DFT (r2SCAN) run on SrPa2O6 (space group Immm) finished: ΔE_f = -3.8 eV/atom
r2SCANh run on orthorhombic IrTi7Hf16O47F (space group No. 38) finished: ΔE_f = -3.5 eV/atom
DFT (r2SCAN) run on monoclinic Pt5Ni4 (space group No. 12) finished: ΔE_f = -0.1 eV/atom
DFT (r2SCAN) run on tetragonal PtNa3O4 (space group No. 87) finished: ΔE_f = -1.2 eV/atom
r2SCANh run on TlAg16Al15Se24S8 (space group P1) finished: ΔE_f = -0.8 eV/atom
DFT (r2SCAN) run on trigonal CdY4AgNa3F18 (space group No. 143) finished: ΔE_f = -3.7 eV/atom
hybrid DFT (HSE06) run on monoclinic Sn3Zr2LiSbO13 (space group No. 4) finished: ΔE_f = -2.2 eV/atom
r2SCAN+rVV10 run on orthorhombic HgSbF7 (space group No. 62) finished: ΔE_f = -2.2 eV/atom
DFT (r2SCAN) run on orthorhombic ZnCd2Mg2Li5Te5Br5 (space group No. 31) finished: ΔE_f = -1.2 eV/atom
DFT (r2SCAN) run on tetragonal Zr6GeSi (space group No. 81) finished: ΔE_f = -0.6 eV/atom
DFT (r2SCAN) run on triclinic Zr2Hf2Si7P (space group No. 2) finished: ΔE_f = -0.6 eV/atom
r2SCANh run on TaCoSi (space group F-43m) finished: ΔE_f = -0.6 eV/atom